- BaAg2SiSe4 (I-42m, No. 121): r2SCAN meta-GGA calculated Eg (direct) 1.434 eV
- Pd2SeS3 (P2_1, No. 4), -0.8% biaxial strain in the (001) plane: OFR2 (remark: doubtful: the gap is so narrow that the bands may be crossed or inverted) calculated Eg (direct) 0.893 eV